{"formula": "Sr2Cu2AlGaN2", "sg": "P4mm", "case": "1 + 1 superlattice", "xc": "DFT (PBEsol)", "V/N [Å³/atom]": 16.9}
{"formula": "monoclinic MgSnPAs", "sg": "Cc", "xc": "DFT (PBEsol)", "V/N [Å³/atom]": 26.1}
{"formula": "tetragonal MgSe (magnesium selenide)", "sg": "P42/mnm", "xc": "DFT (PBEsol)", "V/N [Å³/atom]": 27.3}
{"formula": "monoclinic CaMgSn2O6 (calcium magnesium tin oxide)", "sg": "C2/m", "case": "superlattice period 2 + 2", "xc": "r2SCAN meta-GGA", "V/N [Å³/atom]": 11.5}
{"formula": "hexagonal Rh-Ir compound Rh3Ir", "sg": "P63/mmc", "xc": "DFT (PBEsol)", "V/N [Å³/atom]": 13.7}
{"formula": "trigonal CaBeSbH", "sg": "P3m1", "xc": "TM", "V/N [Å³/atom]": 16.8}
{"formula": "tetragonal CuAgP2N4", "sg": "I-4", "case": "superlattice period 1 + 1", "xc": "PET-OMat-S+D3(BJ) (machine-learned potential)", "V/N [Å³/atom]": 10.3}
{"formula": "monoclinic PbSnTeSe", "sg": "Pm", "case": "superlattice period 1 + 1", "xc": "r2SCAN meta-GGA", "V/N [Å³/atom]": 32.7}
{"formula": "TaVIr2", "sg": "P4/mmm", "case": "2 + 2 superlattice", "xc": "SOGGA", "V/N [Å³/atom]": 14.4}
{"formula": "Cd2MgSe2Te", "sg": "Imm2", "xc": "PET-MAD-S 1.6 (machine-learned potential)", "V/N [Å³/atom]": 30.2}
{"formula": "Pd6SeS", "sg": "C2/m", "case": "2 + 2 superlattice", "xc": "HISS", "V/N [Å³/atom]": 16.1}
{"formula": "Ti3V3MoFe", "sg": "R3", "case": "1 + 1 superlattice", "xc": "DFT (PBEsol)", "V/N [Å³/atom]": 14.0}